DFT results

formula; space group; system; functional; result
monoclinic Na2MgF4; C2/m, monoclinic; -; rev-vdW-DF2; calculated density 2.44 g cm⁻³
monoclinic NaSr2ReO6; P2_1/c, monoclinic; -; DFT (r2SCAN); net magnetic moment μ 0.0 μ_B/atom
rhombohedral CsInO2; R-3m, rhombohedral; carriers: electrons; PBEsol, with HSE06's band energies; "mobility of electrons along the most favourable axis, calculated with full matrix elements 150 cm²/Vs; in-plane (basal) mobility of electrons in a uniaxial crystal 150 cm²/Vs; electron mobility μn parallel to c (tetragonal, trigonal or hexagonal symmetry) 110 cm²/Vs; product of the electron mobility and the 3/2 power of the relative DOS effective mass 22 cm²/Vs; electron momentum relaxation time 24 fs; magnitude of the thermoelectric power α for electron doping of 10¹⁸ cm⁻³ within that model 290 μV/K"
cubic ScIr2In; Fm-3m, cubic; -; DFT (r2SCAN); net magnetic moment μ 0.0 μ_B/atom